Calculations on the (0001) surface of Hf2PS2 (R-3m) with r2SCAN meta-GGA yield a work function of 5.34 eV. With r²SCAN+rVV10, we obtain for a (110)-oriented Pd3PbH surface (Pm-3m) a work function of 4.49 eV. Calculations on a (010)-oriented CrB-type ThRh surface with r2SCAN meta-GGA yield a work function of 3.89 eV. Calculations on a (311)-oriented cubic Laves phase SrPd2 surface with r2SCAN meta-GGA yield a work function of 3.16 eV. Calculations on the (110) surface of Heusler LuCu2In (Fm-3m) with r2SCAN meta-GGA yield a work function of 3.86 eV. With r2SCAN meta-GGA, we obtain for the (110) surface of IrPtSi3 (Pnma) a work function of 4.82 eV. Calculations on a (001)-oriented YNb9 surface (P4/nmm) with DFT (PBE) yield a work function of 2.95 eV. Calculations on a (011)-oriented NbRh surface (Pmma) with r²SCAN+rVV10 yield a work function of 4.40 eV. With r²SCAN+rVV10, we obtain for the (100) surface of CeC (Fm-3m) a work function of 2.93 eV. Calculations on a (100)-oriented YPt2 surface (Fd-3m) with DFT (PBE) yield a work function of 3.55 eV. With r2SCAN meta-GGA, we obtain for a (101)-oriented RaNiSi surface (Pnma) (nonmagnetic calculation) a work function of 1.93 eV. Calculations on a (110)-oriented TiPd surface (P4/mmm) with r²SCAN+rVV10 yield a work function of 4.13 eV.